With r2SCAN-D4//ωB97X-D3(BJ), we obtain for the gas-phase reaction WOF4 + (CH3)3CNH2 → WO((CH3)3CNH)F3 + HF (remark: the same calculation in ωB97M-V missed its lab check on activation energies; the saddle lies below the separated products) an activation enthalpy ΔH‡ at 298 K for the singlet pathway from isolated reactants of 24.7 kJ mol⁻¹.

Calculations on the silylation channel of the gas-phase SiH2I2 + Si2Cl6 reaction leading to SiH2ISiCl3 + SiCl3I with ωB97M-V//ωB97X-D3(BJ) (remark: not checked against measurements; a lower saddle may exist) yield an activation enthalpy ΔH‡ at 298 K for the singlet pathway from isolated reactants of 283.2 kJ mol⁻¹.

Calculations on Ga(C2H5)3 + CH3C(O)OH → Ga(CH3C(O)O)(C2H5)2 + C2H6 (protonolysis, gas phase) with r2SCAN-D4//ωB97X-D3(BJ) (remark: the same calculation in ωB97M-V missed its lab check on activation energies) yield an activation enthalpy ΔH‡ at 298 K for the singlet pathway from isolated reactants of -58.1 kJ mol⁻¹.

With ωB97M-V//ωB97X-D3(BJ), we obtain for the gas-phase reaction Mo(CH3O)F5 + CH3OH → Mo(CH3O)2F4 + HF (remark: this method missed its lab check on activation energies) an activation enthalpy ΔH‡ at 298 K for the singlet pathway from isolated reactants of 35.9 kJ mol⁻¹.

Calculations on the homogeneous gas reaction in which MoBr4 oxidatively adds H2O to afford MoH(OH)Br4 with PW6B95-D3(BJ)//ωB97X-D3(BJ) (remark: the same calculation in ωB97M-V missed its lab check on activation energies) yield an enthalpy barrier at 298 K with respect to the free reactants on the triplet potential energy surface of 248.8 kJ mol⁻¹.

Calculations on the gas-phase ligand-exchange reaction HfI4 + SiCl4 → HfClI3 + SiCl3I with r2SCAN-D4//ωB97X-D3(BJ) (remark: not checked against measurements) yield an activation enthalpy ΔH‡ at 298 K for the singlet pathway from isolated reactants of 107.1 kJ mol⁻¹.

Calculations on the silylation channel of the gas-phase WOF4 + SiHCl3 reaction leading to WO(SiCl3)F3 + HF with ωB97M-V//ωB97X-D3(BJ) (ωB97X-V for some structures) (remark: not checked against measurements) yield an activation enthalpy ΔH‡ at 298 K for the singlet pathway from isolated reactants of 209.4 kJ mol⁻¹.

With PBE0-D3(BJ)//ωB97X-D3(BJ), we obtain for the gas-phase protolysis SnH2Cl2 + H2 → SnH3Cl + HCl (remark: the same calculation in ωB97M-V missed its lab check on activation energies) an activation enthalpy ΔH‡ at 298 K for the singlet pathway from isolated reactants of 157.5 kJ mol⁻¹.

With ωB97M-V//ωB97X-D3(BJ) (ωB97X-V for some structures), we obtain for the gas-phase ligand-exchange reaction MoF6 + Ga(CH3)3 → Mo(CH3)F5 + Ga(CH3)2F (remark: not checked against measurements) an activation enthalpy ΔH‡ at 298 K for the singlet pathway from isolated reactants of 31.6 kJ mol⁻¹.

Calculations on the gas-phase silylation WH2Cp2 + Si2Cl6 → WH(SiCl3)Cp2 + SiHCl3 with r2SCAN-D4//ωB97X-D3(BJ) (remark: not checked against measurements; part of the path wasn't followed, so the barrier may be higher) yield an activation enthalpy ΔH‡ at 298 K for the singlet pathway from isolated reactants of 80.4 kJ mol⁻¹.

With PBE0-D3(BJ)//ωB97X-D3(BJ), we obtain for the gas-phase oxidative addition RhCl(PF3) + CH3OH → RhH(CH3O)Cl(PF3) (remark: the same calculation in ωB97M-V missed its lab check on activation energies) an enthalpy barrier at 298 K with respect to the free reactants on the triplet potential energy surface of 111.5 kJ mol⁻¹.

Calculations on the gas-phase insertion Pt(MeCp)(CH3)3 + GeH2 → Pt(GeH2CH3)(MeCp)(CH3)2 with PBE0-D3(BJ)//ωB97X-D3(BJ) (remark: the same calculation in ωB97M-V missed its lab check on activation energies; part of the path wasn't followed, so the barrier may be higher) yield an activation enthalpy ΔH‡ at 298 K for the singlet pathway from isolated reactants of -35.1 kJ mol⁻¹.

Calculations on the gas-phase ligand exchange HfI4 + GeH4 → HfHI3 + GeH3I with ωB97M-V//ωB97X-D3(BJ) (remark: not checked against measurements) yield an activation enthalpy ΔH‡ at 298 K for the singlet pathway from isolated reactants of 122.2 kJ mol⁻¹.

Calculations on the gas-phase reaction CoCl2 + HCOOH → Co(HCOO)Cl + HCl with r2SCAN-D4//ωB97X-D3(BJ) (remark: the same calculation in ωB97M-V missed its lab check on activation energies; the saddle lies below the separated products) yield a ΔH‡(298 K) from separated reactants on the quartet surface of -31.4 kJ mol⁻¹.

With PBE0-D3(BJ)//ωB97X-D3(BJ), we obtain for the gas-phase reaction Hf(CH3O)(MeCp)2(CH3) + HOSiH2OSiH2OH → Hf(OSiH2OSiH2OH)(MeCp)2(CH3) + CH3OH (path: proton relay through the neighboring OH; second reactant: a molecular model of a pair of neighbouring silanols; surface modeled: silica) (remark: not checked against measurements; the direct proton transfer may be lower) an activation enthalpy ΔH‡ at 298 K for the singlet pathway from isolated reactants of -12.5 kJ mol⁻¹.

Calculations on the gas-phase addition of HBr to MoOCl4 to form Mo(OH)BrCl4 with CCSD(T)//ωB97X-D3(BJ) (remark: not checked against measurements; its basis overbinds saddles with such heavy atoms, so the barrier is probably too low) yield an activation enthalpy ΔH‡ at 298 K for the singlet pathway from isolated reactants of 107.9 kJ mol⁻¹.

Calculations on the gas-phase reaction WO(CH3O)F3 + CH3OH → WO(CH3O)2F2 + HF with ωB97M-V//ωB97X-D3(BJ) (remark: this method missed its lab check on activation energies; the saddle lies below the separated products) yield an activation enthalpy ΔH‡ at 298 K for the singlet pathway from isolated reactants of -12.4 kJ mol⁻¹.

With ωB97M-V//ωB97X-D3(BJ), we obtain for the silylation channel of the gas-phase MoF5 + SiH2Cl2 reaction leading to Mo(SiHCl2)F4 + HF (remark: not checked against measurements) a 298 K activation enthalpy for the doublet channel measured from the separated-reactant asymptote of 149.7 kJ mol⁻¹.

With CCSD(T)//ωB97X-D3(BJ), we obtain for the O-transfer channel of the gas-phase IrCl3 + N2O reaction leading to IrOCl3 + N2 (remark: the same calculation in ωB97M-V missed its lab check on activation energies; a large T1 diagnostic; strong spin-orbit coupling is left out; a far lower saddle may exist; its basis overbinds saddles with such heavy atoms, so the barrier is probably too low) an enthalpy barrier at 298 K with respect to the free reactants on the triplet potential energy surface of 31.1 kJ mol⁻¹.